Formula & Space group & System & Method & Remark & Result \\
\hline
subsurface B_i in MoSi₂(112) (tetragonal, Si termination) & - & 1.2 boron atoms per nm², in the most stable of the sites lying 2.15 to 4.3 Å under the surface & RPBE on rescaled rev-vdW-DF2 geometries & the same calculation in rev-vdW-DF2 missed its lab check on pure metals & E_abs = E(host + B) − E(host) − [E(BH₃, gas) − 3/2 E(H₂, gas)] -0.07 eV; energy referenced to boron adsorbed on the surface -0.42 eV \\
uncovered (111) face of CoSi₂ with a terminal silicon–cobalt–silicon trilayer & - & surface Si atom (bonded to 3 Co, and to O of the adsorbate; 0.1 Å above the adsorbate-free surface's top heavy atom) beside intact adsorbed HCHO, 0.91 nm⁻² coverage & PBEsol ΔSCF on r2SCAN+rVV10 geometries & its lab check passed, but had no case like this & Si 2p3/2 core-level binding energy (CLBE, Fermi-level reference, aligned to one measured peak) 99.73 eV; Si 2p3/2 CLS relative to the substrate component 0.15 eV \\
α-Si₃N₄ & - & C replacing Si, substitutional on Wyckoff letter c (multiplicity 6), nitrogen coordination number 4, mean neighbour distance 1.74 Å & DD-RSH-CAM & this charge state isn't settled & shortest C–N bond length, q = -1 1.42 Å; displacement of C from the lattice site in charge state -1 0.54 Å; shortest C–N bond length, q = -2 1.46 Å; displacement of C from the lattice site in charge state -2 1.08 Å \\
gas-phase reaction P(SiMe3)3 → P(SiMe3)2 + SiMe3 & - & - & a collision-limit estimate on PBE0-D3(BJ) & not checked against measurements & log10 of the upper limit to the high-pressure-limit rate constant (s⁻¹) at 200 °C -14.9; log10 of the upper limit to the high-pressure-limit rate constant (s⁻¹) at 300 °C -8.7; log10 of the upper limit to the high-pressure-limit rate constant (s⁻¹) at 400 °C -4.4 \\
O-site N in amorphous In-Zn mixed oxide ([In]:[Zn] = 2:1) & - & on a fourfold-coordinated O site with In (2.09, 2.22, 2.25 Å) and Zn (2.47 Å) neighbors in the pristine host & HSE & a learned potential made the glass; not checked against measurements, and a related check on crystals missed; one site in one model; includes a lasting rearrangement of the glass & O vacancy filling energy relative to ½N₂ (q = 0 empty, q = -1 filled, EF at the CBM, negative if exothermic) 1.06 eV; O vacancy filling energy relative to ½N₂ (q = +2 empty, q = -1 filled, EF at the CBM, negative if exothermic) 2.57 eV \\
formation of H⁺ and MoCl₄ by cleavage of the rearranged molecular ion MoHCl₄⁺ in the gas phase & - & - & ωB97M-V//ωB97X-D3(BJ) & not checked against measurements & dissociation energy D_0 6.62 eV \\
the gas-phase dissociation SiCl2(OMe2) → SiCl2 + Me2O & - & - & CCSD(T)//ωB97X-D3(BJ) & not checked against measurements & bond dissociation energy at 0 K 0.66 eV \\
a-In–Ga–Zn–O with cation ratio In:Ga:Zn = 2:1:2 & - & O atom (neighbours Ga at 1.85 Å (which has 4 O), Zn at 1.91 Å (4 O), Zn at 2.05 Å (5 O), Zn at 2.08 Å (5 O)), pristine, quenched model 3, 1 eV broadening, energies calibrated against the measured ZnO peak & LAK with a full core hole on r2SCAN geometries & not checked against measurements; a learned potential made the glass & maximum cross-section σ_max of the 1st of 2 O K-edge absorption peaks 1.60 Mb; oxygen K-edge photoabsorption cross section at peak 2 of 2 0.51 Mb \\
bixbyite In₂O₃ & Ia-3 & complex formed by Hf replacing In and interstitial O, charge +1, on the In site with 6 O at 2.13 to 2.23 Å, atom: O with 1 O at 1.48 Å, 1 Hf at 2.08 Å and 1 In at 2.13 Å, part of the defect & HSE06 ΔSCF on r2SCAN geometries & such values missed their lab check & O 1s core-level shift relative to the perfect crystal 2.79 eV \\
monoclinic ZrO₂ & - & C replacing O, charge +1, spin 1/2, on the O site with 3 Zr at a mean 2.09 Å, about C1 symmetry, nucleus: O with 4 Zr at 2.16 to 2.29 Å, 2.65 Å from the atom with the most spin & HSE & this charge is never the stable one & Np↑ − Np↓ in the atom's PAW sphere 0.019 electrons \\
C at the symmetric Σ7 [-111] tilt grain boundary on the (321) plane in bcc Mo & - & one segregated atom for every 0.93 nm² of boundary & RPBE & only its sign in r2SCAN was checked against measurements & free-surface minus interface segregation energy per solute atom (Rice-Wang, negative = embrittling), with the most stable site on either fracture surface 0.17 eV \\
F-atom loss on electron ionization of gaseous CF₃OCHF₂ (products: CF₃OCHF⁺ + F + 2 e⁻) & - & parent molecule: difluoromethyl trifluoromethyl ether & B2GP-PLYP-D3(BJ)//ωB97X-D3(BJ) & this method's mean absolute error is over its lab check's limit & thermochemical threshold Eth(0 K) 13.04 eV \\